formula  symmetry  case  method  remark  isotropic ³¹P hyperfine coupling constant [MHz]  dipolar ³¹P hyperfine coupling T (A∥ = A$_{iso}$ + 2T) [MHz]
4H-CSi  -  Cl–P complex (Cl$_\text{C}$–P$_\text{C}$), 4H polytype, charge -1, spin 1/2, on the hexagonal site of C and the quasi-cubic site of C, about C1 symmetry, nucleus: P with 4 Si at 2.10 to 2.15 Å, part of the defect, 4.85 Å from the atom with the most spin  HSE06  probably depends on the cell's size; the isotropic part lacks core polarization  -0.98  0.13
zinc-blende InP  F-43m  Si on In's site next to a vacancy of In, charge -1, spin 1/2, about C1 symmetry, nucleus: P with 3 In at 2.55 to 2.56 Å, with the most spin  PBEsol on HSE06 geometries  the isotropic part lacks core polarization; in a test radical the isotropic part was over 25% off the all-electron value  259  179